DFT results

According to r2SCAN+U, HgMn2NiO6 [#12] (remark: the magnetic order is undecided) has a net spin moment of 0.40 Bohr magnetons per atom.
At the r2SCAN level, B5Lu3O12 [#53] shows a net spin moment of 0.00 Bohr magnetons per atom.
At the r2SCAN level, Sc2MgNi [F-43m] shows a net spin moment of 0.00 Bohr magnetons per atom.
At the r2SCAN level, Be2B2O5 [Cm] shows a net spin moment of 0.00 Bohr magnetons per atom.
According to r2SCAN+rVV10, In3MgN4 [#215] has a net spin moment of 0.00 Bohr magnetons per atom.
According to r2SCAN, MoO4Pd2 [#15] has a net spin moment of 0.00 Bohr magnetons per atom.
At the r2SCAN+U level, NaNi2O4 [Pmmn] (remark: the magnetic order is undecided) shows a net spin moment of 0.00 Bohr magnetons per atom.
According to r2SCAN, CuGeP2 [#26] has a net spin moment of 0.00 Bohr magnetons per atom.
According to r2SCAN+U, BaCu2Ge2O7 [Pnma] has a net spin moment of 0.00 Bohr magnetons per atom.
According to r2SCAN, Co2NiTe4 [#12] has a net spin moment of 0.00 Bohr magnetons per atom.
At the r2SCAN level, Ag2AlBO4 [#82] shows a net spin moment of 0.00 Bohr magnetons per atom.
At the r2SCAN level, La2HfO2N2 [Pbam] shows a net spin moment of 0.00 Bohr magnetons per atom.
At the r2SCAN level, Ag2MgSiTe4 [Pnma] shows a net spin moment of 0.00 Bohr magnetons per atom.
At the HSE06+D3 level, PtSe4Sn [#164] shows a net spin moment of 0.00 Bohr magnetons per atom.
At the r2SCAN level, Ge2Mn5N14SiZn6 [#1] shows a net spin moment of 0.00 Bohr magnetons per atom.
At the r2SCAN+rVV10 level, CsPbSb [#156] shows a net spin moment of 0.00 Bohr magnetons per atom.
At the r2SCAN+rVV10 level, OsS6V2 [#193] shows a net spin moment of 0.00 Bohr magnetons per atom.
At the r2SCAN level, Mg2O5Tl2 [#194] shows a net spin moment of 0.00 Bohr magnetons per atom.
At the r2SCAN level, GaNb2O8Sc [#8] shows a net spin moment of 0.00 Bohr magnetons per atom.
According to PBEsol, Na6Zn5Mo11N22 [P3m1] has a net spin moment of 0.00 Bohr magnetons per atom.
According to r2SCAN, As6Sn5 [#166] has a net spin moment of 0.00 Bohr magnetons per atom.
According to r2SCAN, Ir3Si4 [Pnma] has a net spin moment of 0.00 Bohr magnetons per atom.
At the r2SCAN+rVV10 level, Bi3Ga4Sb [#121] shows a net spin moment of 0.00 Bohr magnetons per atom.
According to r2SCAN, Bi2In2Pb2Te [#166] has a net spin moment of 0.00 Bohr magnetons per atom.
At the r2SCANh level, Mg2P2Zn [#156] shows a net spin moment of 0.00 Bohr magnetons per atom.
At the r2SCAN level, F3MgNbO2Zn [#31] shows a net spin moment of 0.00 Bohr magnetons per atom.
According to r2SCAN+rVV10, Ac5InTe4 [I4/m] has a net spin moment of 0.00 Bohr magnetons per atom.
According to rev-vdW-DF2, CSe2 [Cmce] has a net spin moment of 0.00 Bohr magnetons per atom.
At the r2SCAN level, LuNdO6Sc2 [#73] (remark: 4f moments left out) shows a net spin moment of 0.00 Bohr magnetons per atom.
According to rev-vdW-DF2, B2OS2 [#160] has a net spin moment of 0.00 Bohr magnetons per atom.
At the r2SCAN level, P2Sn2Sr [#166] shows a net spin moment of 0.00 Bohr magnetons per atom.
According to r2SCAN, AsCsO7P2 [#5] has a net spin moment of 0.00 Bohr magnetons per atom.